DFT results

Crystal, System, Functional, Remark, Result
pseudomorphic Os on Ir(111), 2 monolayers, r2SCAN+rVV10, -, work function 5.45 eV; shortest distance from the first layer to substrate Ir 2.68 Å; Bader charge per atom of the first layer 0.17 e; magnitude of the top layer's Hirshfeld spin moment per atom 0.00 μB; top layer's d-band centre relative to the Fermi level -1.90 eV
H-terminated Si₀.₅Ge₀.₅(100)-(2×1) (one H per dimer atom) after addition of 3.3 HCl per nm², "recoil ejection of SiCl3 from the surface, COM kick to SiCl₃ along the outward normal, 1 Si-Ge bond to slab, group's Si at depth 1.19 Å from topmost atom, A_cell = 1.22 nm², T = 0 K", PBEsol on r2SCAN geometries, not checked against measurements, frozen-atom removal energy (to take neutral SiCl3 far away with every atom frozen) 2.81 eV
Si (silicon), "Siᵢ, charge -1, C2v symmetry, local vibrational mode: the only one, mainly a stretch of Si-Si", DFT-r2SCAN, -, share of the mode's kinetic energy (on a nearby Si) 0.23; share of the mode's kinetic energy (on a Si 2.28 Å from the defect's Si) 0.23; share of the mode's kinetic energy (on a Si 2.42 Å from the defect's Si) 0.18; share of the mode's kinetic energy (on the defect's Si) 0.17; share of the mode's kinetic energy (on a Si 2.82 Å from the defect's Si) 0.02
"initially bare InP(110), after adsorbing 8.2 F per nm²", "removal of one surface atom as InF(g), 1.47 nm² cell", r2SCAN+rVV10, "not checked against measurements; a rebuilt layer, which a real surface needn't reach; an upper bound", "removal energy (at the easiest site found, with any ligands taken from the surface) 3.40 eV"
superlattice built from repeated rutile TiO₂/SiO₂ (001) bilayers, "alternating 7 and 1 cation layers, zero stress, space group C2/m, ideal rutile axes with a ≤ b", PBEsol on r2SCAN+rVV10 geometries, not checked against measurements, mean Born effective charge of O along a -2.90 e; mean Born effective charge of O along b -2.90 e; mean Born effective charge of O along c -3.50 e
gaseous Si(CH2tBu)Cl3, name: trichloro(neopentyl)silane, ωB97M-V//ωB97X-D3(BJ), -, Cl 3p share of the extra electron's orbital in the relaxed anion 34 %; Si 3p share of the extra electron's orbital in the relaxed anion 31 %; Si 3s share of the extra electron's orbital in the relaxed anion 24 %; share of the extra electron's orbital in the relaxed anion that lies outside the free atoms' occupied shells 5 %; root-mean-square radius of the extra electron's orbital in the relaxed anion 2.1 Å
8-formula-unit BaTiO₃ perovskite supercell with 1 Hf substituted for Ti, "R3m symmetry, cell clamped at its zero-stress size and shape, pseudocubic a ≤ b ≤ c, single domain, T = 0 K", DFT (LDA), "the same calculation in r2SCAN+rVV10 missed its lab check; the cell is polar, so this may be a frozen ferroelectric's response", lowest principal static permittivity 40.3; middle principal static permittivity 65.9; highest principal static permittivity 65.9
amorphous HfO2 with 6.7 OH per nm², "reaction O-H* + HfCl4 → O-HfCl3* + HCl at a full inhibitor layer of 2,2,6,6-tetramethyl-3,5-heptanedione (enol) (bound by Hthd + OH* → C11H19O2* + H2O; 1.7 per nm²), less one molecule per cell,, 1.19 nm² cell", ωB97M-V//r2SCAN+rVV10, not checked against measurements; an unconfirmed saddle; one patch of a glass that a learned potential made, "transition-state energy (relative to the separated reactants) -2.16 eV; activation barrier (from the adsorbed state) 0.80 eV; shift of the transition-state energy by the inhibitor (inhibited less uninhibited surface, each at its best site) -0.55 eV"